DFT results

With r²SCAN, we obtain for Ga1 O6 Sb1 Zr1 (No. 102) (at 300 kelvin) a phonon thermal conductivity of 11 W/m·K, a κ<sub>L</sub> (isotopically pure) of 11 W/m·K, a κ<sub>L</sub> at 100 nm grain size of 6.8 W/m·K, a thermal diffusivity α (lattice only) of 3.9 mm²/s, a ρc_v of 2.69 MJ/(m³ K) and a heat-capacity-weighted anharmonic phonon linewidth as a percentage of frequency of 1.8.
Calculations on Ni1 O6 V2 (No. 12) with r2SCAN+U yield a vibrational contribution to the free energy at 50 K of 75 meV atom⁻¹, a vibrational contribution to the free energy at 100 K of 74 meV atom⁻¹, a vibrational contribution to the free energy at 200 K of 66 meV atom⁻¹, a vibrational contribution to the free energy at 298 K of 51 meV atom⁻¹, a vibrational contribution to the free energy at 600 K of -29 meV atom⁻¹ and a vibrational contribution to the free energy at 1000 K of -189 meV atom⁻¹.